Relaxed structures from a DFT study of Hf on Si's site near the interface of monoclinic HfO2(001) on amorphous SiO2

They can include metastable forms and reference structures, such as a clean host or a free molecule. Learned potentials proposed many of the starting structures, and made any amorphous part.

A periodic cell (Hf101O356Si77), relaxed in HSE06:
534
Lattice="11.5873 11.5557 0 -11.3424 11.5557 0 0 0 26.6217" pbc="T T T"
O -0.986 1.844 0.107
O 0.499 4.095 0.06
O 2.882 8.659 0.068
O -3.522 8.854 0.1
O 7.886 8.975 0.123
O -8.025 11.321 0.11
O 3.433 11.344 0.124
O -0.846 13.416 0.106
O 0.716 15.641 0.066
O 2.985 20.217 0.097
O 1.22 6.736 0.218
O 1.283 18.302 0.222
O -5.282 15.704 0.279
O 6.27 15.758 0.327
O -1.848 5.324 0.54
O 0.594 9.312 0.523
O -8.582 13.853 0.51
O 2.897 13.866 0.545
O 0.687 20.87 0.509
O -3.887 11.833 0.612
O 5.497 7.033 0.689
Hf -5.776 11.425 0.668
O 7.546 11.847 0.702
O -1.578 16.757 0.713
O -6.006 7.047 0.761
Hf 5.631 11.485 0.807
Hf 3.586 6.794 0.852
Hf -1.469 9.041 0.977
Hf 3.678 18.369 0.96
Hf -1.362 20.597 0.991
Hf 0.764 2.246 1.226
Hf 0.904 13.807 1.234
Hf -3.649 16.087 1.175
Hf -3.713 4.518 1.268
Hf -2.229 12.388 1.405
Hf 9.229 12.372 1.43
Hf -6.669 14.755 1.373
Hf 4.845 14.802 1.416
Hf 0.126 5.606 1.593
Hf -9.069 10.117 1.565
Hf 2.403 10.108 1.55
Hf 0.303 17.154 1.641
O 3.582 4.944 1.731
Hf -4.642 8.024 1.682
Hf 6.833 8.016 1.664
O -10.162 11.886 1.787
O 1.308 11.882 1.789
O -3.068 14.283 1.774
O 8.427 14.272 1.838
O 3.732 16.492 1.774
O 5.842 9.73 1.896
O -5.613 9.759 1.89
O -0.837 7.376 2.007
O -0.69 18.938 2.025
O -5.889 13.028 2.35
O -1.342 10.722 2.398
O 10.115 10.71 2.414
O 5.596 13.057 2.402
O -3.585 17.735 2.437
O 0.899 3.791 2.543
O -3.722 6.2 2.477
O 3.281 8.364 2.547
O -8.178 8.388 2.57
O 1.052 15.34 2.57
O -0.651 1.766 2.747
O -2.847 8.697 2.718
O 8.614 8.684 2.716
O -0.529 13.328 2.744
O -7.621 10.982 2.794
O 3.887 10.999 2.758
O -5.058 15.613 2.795
O 6.424 15.61 2.844
O 1.629 6.279 2.859
O 1.84 17.859 2.855
O -1.147 5.137 3.233
O -7.817 14.433 3.219
O 1.26 9.76 3.28
O 8.275 12.146 3.325
O -3.204 12.151 3.277
O 3.679 14.442 3.259
O -0.93 16.727 3.328
O 1.365 21.314 3.282
O -5.58 7.607 3.494
O 5.883 7.587 3.466
Hf 2.613 4.647 3.694
Hf -1.971 6.992 3.713
Hf 4.834 9.354 3.737
Hf -11.134 11.578 3.664
Hf 0.336 11.576 3.654
Hf -4.205 13.89 3.662
Hf 7.27 13.88 3.712
Hf 2.75 16.195 3.731
Hf -1.832 18.544 3.716
Hf -6.63 9.376 3.75
Hf -7.374 12.635 4.027
Hf 1.769 7.945 4.128
Hf -2.799 10.333 4.094
Hf 8.664 10.317 4.109
Hf 4.092 12.631 4.051
Hf 1.896 19.517 4.149
Hf -0.606 3.377 4.163
Hf -5.145 5.722 4.189
Hf -0.477 14.924 4.176
Hf -5.024 17.259 4.16
O -9.409 12.364 4.414
O 2.062 12.367 4.413
O -2.605 3.067 4.521
O 4.321 5.406 4.471
O 6.651 10.041 4.456
O -4.808 10.053 4.455
O -2.489 14.628 4.49
O 4.452 16.97 4.497
O -0.241 7.579 4.57
O -0.108 19.153 4.578
O -0.921 10.572 5.045
O -5.48 12.899 5.021
O 1.307 3.66 5.103
O -3.244 5.953 5.129
O 10.544 10.573 5.057
O 5.987 12.889 5.053
O 1.438 15.21 5.126
O -3.124 17.502 5.11
O -7.816 8.274 5.167
O 3.644 8.262 5.151
O -0.311 1.487 5.342
O 4.373 10.734 5.338
O -0.184 13.034 5.342
O 2.073 6.092 5.423
O -2.512 8.405 5.373
O -7.082 10.745 5.353
O -4.741 15.353 5.368
O 6.732 15.351 5.398
O 2.195 17.649 5.433
O -2.386 19.956 5.37
O 1.364 8.981 5.922
O -3.182 11.317 5.92
O 8.279 11.3 5.938
O -7.747 13.623 5.896
O 3.721 13.609 5.921
O 1.491 20.548 5.937
O -0.963 4.402 5.965
O 5.96 6.609 6.036
O -0.841 15.92 5.994
O -5.504 6.616 6.061
Hf 1.596 1.754 6.285
Hf -0.61 8.633 6.343
Hf -5.178 10.977 6.293
Hf 6.279 10.972 6.294
Hf 1.718 13.305 6.295
Hf -2.861 15.623 6.34
Hf -0.487 20.192 6.349
Hf -2.977 4.073 6.357
Hf 3.936 6.367 6.37
Hf 4.056 17.929 6.389
Hf 3.107 9.664 6.74
Hf -1.436 11.986 6.712
Hf 10.027 11.988 6.717
Hf -6.021 14.321 6.707
Hf 5.448 14.319 6.73
Hf 0.779 5.08 6.793
Hf -3.757 7.366 6.798
Hf -8.35 9.675 6.753
Hf 0.9 16.63 6.802
Hf -3.64 18.913 6.783
O -9.32 11.465 7.047
O 2.135 11.451 7.04
O 4.372 4.545 7.139
O -4.744 9.141 7.106
O 6.712 9.13 7.094
O -2.382 13.796 7.122
O 9.092 13.804 7.136
O 4.492 16.101 7.148
O -0.146 6.869 7.241
O -0.029 18.419 7.234
O -0.585 10.289 7.646
O 1.653 3.365 7.714
O -5.133 12.618 7.651
O 6.334 12.612 7.665
O 1.779 14.915 7.726
O -0.46 21.848 7.651
O -2.889 5.667 7.781
O -7.461 7.973 7.774
O 4.002 7.967 7.76
O -2.768 17.22 7.764
O -6.673 10.53 7.935
O 4.786 10.528 7.922
O 0.106 1.3 7.951
O 2.455 5.922 8.042
O -2.106 8.202 8.035
O 0.228 12.852 7.951
O -4.321 15.189 7.984
O 7.147 15.19 8.001
O 2.577 17.481 8.046
O -1.986 19.759 8.025
O 2.015 9.308 8.509
O -2.516 11.643 8.517
O 8.955 11.648 8.522
O -7.061 13.992 8.529
O 4.413 13.997 8.549
O 2.14 20.872 8.513
O -0.307 4.715 8.623
O -0.173 16.276 8.633
O -4.795 7.044 8.685
O 6.666 7.038 8.671
Hf -5.792 8.816 8.943
Hf 5.669 8.81 8.929
Hf -10.372 11.125 8.877
Hf 1.091 11.117 8.874
Hf -3.433 13.433 8.895
Hf 8.035 13.433 8.905
Hf 3.327 4.211 8.97
Hf 3.449 15.769 8.977
Hf -1.229 6.519 9.071
Hf -1.109 18.076 9.064
Hf -6.637 12.163 9.284
Hf 4.828 12.155 9.285
Hf 0.163 2.901 9.376
Hf -4.363 5.215 9.445
Hf -2.081 9.84 9.36
Hf 9.384 9.838 9.355
Hf 0.287 14.454 9.377
Hf -4.24 16.767 9.43
Hf 2.494 7.557 9.451
Hf 2.617 19.121 9.455
O -4.066 9.539 9.732
O 7.395 9.544 9.714
O -8.63 11.819 9.67
O 2.83 11.823 9.659
O -1.823 2.442 9.871
O 0.535 7.1 9.926
O -1.704 14.001 9.858
O -6.243 16.446 9.859
O 5.221 16.452 9.866
O 0.654 18.673 9.914
O -0.203 10.137 10.203
O -4.752 12.402 10.249
O -0.08 21.695 10.203
O 2.026 3.183 10.306
O 6.713 12.401 10.254
O 2.151 14.737 10.311
O -2.501 5.387 10.413
O -7.034 7.741 10.394
O 4.43 7.738 10.384
O -2.378 16.936 10.39
O -6.32 10.232 10.516
O 5.138 10.228 10.498
O -4.004 14.849 10.527
O 7.464 14.848 10.537
O 0.471 0.997 10.55
O 2.841 5.6 10.637
O 0.591 12.55 10.554
O 2.959 17.161 10.633
O -1.761 7.915 10.728
O -1.647 19.477 10.715
O 2.115 8.823 11.11
O -2.49 10.951 11.139
O 8.975 10.954 11.132
O -7.02 13.184 11.066
O 4.444 13.168 11.072
O 2.239 20.396 11.108
O -0.208 3.867 11.256
O -0.087 15.418 11.252
O -4.751 6.114 11.513
Hf -9.015 12.767 11.528
Hf 2.449 12.757 11.527
O -4.625 17.673 11.502
Hf -2.244 3.617 11.591
Hf 4.715 5.915 11.623
Hf -4.395 10.449 11.608
Hf 7.067 10.457 11.587
Hf -2.123 15.177 11.578
Hf 4.832 17.481 11.628
Hf 0.124 8.239 11.716
Hf 0.241 19.813 11.7
Hf -0.702 11.525 11.837
Hf 10.758 11.535 11.83
Hf -5.208 13.752 11.794
Hf 6.255 13.753 11.796
Hf -7.607 9.467 11.901
Hf 3.863 9.452 11.89
Hf 1.56 4.587 12.031
Hf 1.688 16.138 12.021
O -8.437 11.142 12.347
O 3.022 11.124 12.331
Hf -3.045 7.015 12.369
O -3.931 8.747 12.372
O 7.527 8.757 12.358
Hf -2.933 18.584 12.371
O -6.321 15.41 12.499
O 5.129 15.401 12.494
O 1.472 6.857 12.576
O 1.583 18.431 12.565
O -0.453 9.824 12.711
O -0.328 21.394 12.706
O 2.55 2.887 12.85
O -1.701 13.196 12.798
O 9.755 13.2 12.801
O 2.664 14.434 12.849
O -4.135 12.222 12.876
O 7.324 12.221 12.877
O -7.46 7.704 12.996
O 4.014 7.689 12.99
O -3.718 14.62 13.039
O 7.734 14.618 13.049
O -2.104 4.92 13.091
O -6.006 10.501 13.089
O 5.467 10.495 13.058
O -1.993 16.503 13.066
O -0.975 7.05 13.172
O -10.655 12.2 13.157
O 0.815 12.182 13.166
O -0.862 18.63 13.152
O 3.296 5.37 13.272
O 3.406 16.942 13.262
Si 4.12 14.644 13.544
Si 2.728 6.862 13.587
O 4.897 13.136 13.605
O -6.557 13.153 13.598
Si -3.089 13.251 13.644
Si 8.366 13.25 13.649
Si -7.339 14.664 13.55
O 0.598 16.331 13.631
Si 2.835 18.433 13.58
O 0.483 4.765 13.656
Si -0.87 5.563 13.938
Si -0.748 17.141 13.9
Si -6.314 11.605 14.233
Si 5.161 11.581 14.217
O -3.397 6.876 14.34
O 1.604 9.781 14.264
O -3.296 18.468 14.347
O 1.72 21.364 14.263
Si 0.834 11.244 14.472
Si -10.653 11.262 14.464
O 3.934 10.975 15.032
O 2.324 7.371 15.068
O -0.663 10.974 15.085
O 10.773 10.993 15.058
O -7.552 11.061 15.072
O -7.442 15.051 15.072
O 4.021 15.065 15.054
O 2.423 18.946 15.059
O -3.143 13.218 15.267
O 8.309 13.212 15.272
O -5.208 11.793 15.382
O 6.253 11.772 15.379
O -1.046 5.356 15.538
Si 1.622 8.758 15.533
O -2.492 9.04 15.523
O 8.958 9.066 15.548
O -0.918 16.954 15.494
Si 1.733 20.337 15.529
Si -3.247 7.605 15.748
O -9.851 11.938 15.721
O 1.668 11.919 15.711
Si -3.136 19.183 15.762
O 0.079 8.587 15.947
O 0.188 20.177 15.947
Si -1.111 9.703 15.998
Si -1 21.294 15.999
Si -4.447 12.918 16.236
Si 7.003 12.904 16.235
Si -8.579 11.109 16.299
Si 2.934 11.07 16.277
O -4.71 7.798 16.38
O 6.757 7.84 16.424
O -5.333 14.273 16.449
O 6.108 14.253 16.445
Si -6.728 15.11 16.507
Si 4.718 15.1 16.495
O -9.012 9.578 16.671
O 2.465 9.556 16.674
O 4.782 5.128 16.807
O 4.893 16.668 16.81
O -2.465 6.832 16.97
Si -1.094 17.373 17.032
O -2.343 18.389 16.963
Si -1.231 5.802 17.077
O -1.265 10.212 17.503
O 10.21 10.276 17.498
O 3.633 11.82 17.512
O -7.791 14.492 17.543
O 3.632 14.467 17.498
O 0.108 6.537 17.606
O -6.901 7.678 17.626
O -7.954 11.852 17.573
O 0.236 18.111 17.581
O 4.565 7.671 17.677
Si -5.389 8.275 17.746
O -4.135 12.293 17.694
O 7.317 12.282 17.691
Si 6.079 8.263 17.809
O -5.131 9.857 17.801
Si 4.167 6.117 17.938
O 6.309 9.845 17.938
Si 4.303 17.684 17.928
O 2.585 5.958 18.09
O -1.303 16.135 18.093
O 2.72 17.545 18.092
O -1.468 4.623 18.209
Si 3.233 13.158 18.337
Si -8.271 13.216 18.39
O 1.659 13.059 18.631
O 1.496 1.705 18.707
Si -4.442 11.022 18.684
Si 7.031 11.051 18.734
Si 1.178 6.309 18.782
Si 1.299 17.868 18.762
Si -1.425 10.475 19.069
Si 10.056 10.536 19.066
O 6.655 7.595 19.188
O -4.826 7.672 19.156
O 4.89 5.636 19.299
O 5.054 17.225 19.28
O -3.019 10.619 19.365
O 8.468 10.665 19.384
O -0.593 11.795 19.442
O 10.879 11.868 19.43
Si -0.609 15.792 19.543
O 0.778 16.621 19.643
Si -0.78 4.322 19.68
O 0.641 5.1 19.709
O 1.332 7.633 19.674
O -7.381 13.212 19.72
O 4.105 13.235 19.675
O 1.404 19.172 19.691
Si 0.373 1.427 19.845
O -5.563 11.282 19.815
Si 0.534 12.885 19.78
O -0.279 14.255 19.812
O -0.742 9.271 19.917
O 5.98 11.386 19.907
O -0.634 20.87 19.909
O -0.488 2.774 19.995
Si 6.151 6.315 20.032
Si -5.344 6.432 20.052
O -3.984 16.83 20.19
O -4.108 5.447 20.32
Si 0.709 8.845 20.511
O -9.706 10.043 20.464
O 1.799 10.053 20.455
Si 0.791 20.394 20.517
Si -6.561 12.208 20.673
Si 4.937 12.318 20.701
O -1.566 16.176 20.772
O -1.699 4.828 20.916
O -10.171 12.501 21.191
O 1.313 12.494 21.165
Si -3.017 16.355 21.401
Si -3.161 4.999 21.55
O 5.567 6.655 21.526
O -6.001 6.844 21.483
O -7.708 11.416 21.53
O 3.796 11.49 21.537
Si -9.318 11.161 21.58
Si 2.194 11.177 21.57
O -5.531 13.059 21.559
O 5.897 13.275 21.559
O -6.194 15.56 21.829
O -3.648 14.969 22.023
O 5.326 15.776 21.998
O 0.523 8.438 22.07
O 7.839 15.141 22.145
O 0.585 19.988 22.076
Si -5.146 14.412 22.311
Si 6.334 14.57 22.394
Si 4.944 5.477 22.465
O -2.943 17.503 22.532
Si 5.144 17.284 22.57
O -3.184 6.176 22.689
O 3.447 5.682 22.966
O -9.823 10.563 23.021
O 1.714 10.569 23.012
O 3.654 17.426 23.108
Si 0.73 9.312 23.412
Si 0.794 20.853 23.423
O -5.535 17.055 23.83
O -5.478 5.865 23.858
O -0.697 9.821 23.946
O -5.344 14.022 23.878
O 6.156 14.077 23.934
Si -4.078 6.624 23.983
Hf -3.999 18.121 24.044
O -0.646 21.324 23.974
O -4.336 8.194 24.232
O 6.864 8.397 24.349
O 10.285 12.246 24.32
O -1.197 12.27 24.335
O -0.226 2.981 24.424
O 1.639 4.753 24.368
O -0.053 14.541 24.423
O 1.775 16.359 24.351
Si 3.177 5.158 24.496
O -3.183 10.437 24.497
O 8.234 10.535 24.522
O 1.312 8.395 24.603
O -7.844 12.928 24.58
O 3.647 13.001 24.617
Si 3.309 16.779 24.56
O 1.402 19.945 24.611
O -0.816 5.486 24.763
Si -1.654 10.781 24.801
Si 9.78 10.787 24.814
Si -6.592 13.96 24.879
Si 4.902 14.024 24.929
O -7.334 15.381 24.914
O 4.197 15.468 24.926
O -0.731 16.995 24.858
Si 0.289 4.368 25.076
Si 0.452 15.924 25.095
Si -0.373 1.611 25.217
Si -0.234 13.175 25.217
O -3.343 6.066 25.316
Si -4.186 9.429 25.286
Si 7.177 9.617 25.355
O 3.492 6.242 25.599
O -5.519 10.207 25.711
O -10.228 12.622 25.695
O 1.254 12.628 25.698
O -3.259 17.382 25.729
O 3.565 17.807 25.721
Si -1.805 6.23 25.79
O 5.872 10.428 25.767
O -1.309 7.724 26.022
Si -8.594 12.636 25.989
Si 2.885 12.667 26.008
Si -1.664 17.665 25.985
O -1.336 19.213 26.08
Si 1.377 8.22 26.198
Si 1.494 19.779 26.208
O -1.484 10.776 26.416
O 9.961 10.778 26.428
O -6.172 13.372 26.35
O 5.305 13.447 26.41
